Computed values

AlClI* dissociating to AlI* + Cl* on Al/Cu-terminated θ-CuAl2(101) / rev-vdW-DF2 (remark: this method missed its lab check; the surface itself rearranges) / E_a from the adsorbed reactant: 0.35 eV
slab model of the orthorhombic Pca21 Hf0.5Zr0.5O2 (001) surface (free-standing, 6 cation layers), polar axis c, Hf and Zr in alternate planes, 1×2 cell, with 2 × (OH⁻ added on the positive face and H⁺ added on the negative face), doped with 1 Be for Hf and 1 O vacancy per 53 Å² cell, dopants in the outermost cation layer at the polarization's positive face / r2SCAN+rVV10 (remark: not checked against measurements; includes a lasting rearrangement of the host) / average bond-vector change from doping in cation layer 1, counting from the positively polarized face: 0.89 Å / average bond-vector change from doping in cation layer 2, counting from the positively polarized face: 0.14 Å / average bond-vector change from doping in cation layer 3, counting from the positively polarized face: 0.05 Å / average bond-vector change from doping in cation layer 4, counting from the positively polarized face: 0.02 Å / average bond-vector change from doping in cation layer 5, counting from the positively polarized face: 0.01 Å / average bond-vector change from doping in cation layer 6, counting from the positively polarized face: 0.00 Å
the reaction HCOOH* → HCOO* + H* on Ir(111) precovered with 1.9 (MeCp) per nm², 1.61 nm² cell / rev-vdW-DF2 (remark: this method missed its lab check on clean surfaces' barriers; the clean surface's cell may differ in width) / ΔE_a,app (covered − clean), with gas-phase reference states: -0.11 eV
Mo(110)-(2×1) with 0.5 ML of O in threefold hollow sites, C atom (in C3H8N; bonded to 3 H and C) of reacted Hf(NEtMe)4 (split into C9H24HfN3 (on Mo and O) and C3H8N (on Mo)), coverage 0.55 per nm² / PBEsol ΔSCF on r2SCAN+rVV10 geometries (remark: its lab check passed, but had no case like this; other products may be lower) / E_B(C 1s) (E_F = 0, calibrated to one experimental line): 284.71 eV
polar Pca2_1 Hf0.5Zr0.5O2(001) slab between the Ti faces of two TiN(111) electrodes shorted together, 8 cation planes thick, ordered alloy, rock-salt TiN strained to fit the film, abrupt single-domain model, polarization counted from cubic fluorite, with 1/2 O removed and 1/2 F added for each outermost cation at its top interface, at the top electrode / r2SCAN+rVV10 (remark: this method missed its lab check; includes any change in the interface's bonding) / Δφ_Bn on switching P from pointing toward the electrode to pointing away from it: 0.15 eV / effective charge-screening length l_eff: 0.013 Å
wurtzite AlN alloyed with Ga and Gd at 12.5% and 12.5% of the cation sites, respectively, stress-free, one quasi-random Al36Ga6Gd6N48 cell, uniform polarization reversal through the layered hexagonal structure / r2SCAN+rVV10 (remark: this method missed its lab check; real films switch at far lower fields) / E_c (intrinsic, max. path slope, forward): 30.6 MV/cm / E_c (intrinsic, max. path slope, backward): 31.1 MV/cm
hydrogen interstitial defect in a-Ga-Zn-O, Ga/Zn = 5/1, mean over samples / DD-PBE0 + transition-state theory with r2SCAN prefactors (remark: a learned potential made the glass; the activation energy is too high, to judge by measurements) / log D (base 10, D in cm²/s) at 100 °C with E_F pinned at the CBM and trapping in the -1 charge state: -28.8
aqueous cleavage of the Si-O bond of Si(OH)-O at a bridgehead of the cage Si(OSiH2O)3SiH (a cluster model of SiO2) by water, 3 further explicit waters, in pure water, an alternative to the lowest path found, associative path / ωB97M-V/C-PCM//B3LYP-D4 (remark: this method missed its lab check; rough, as a constrained structure stands in for a saddle) / effective activation Gibbs energy at 25 °C (maximum rise above the lowest preceding minimum, reactants included): 106.0 kJ mol⁻¹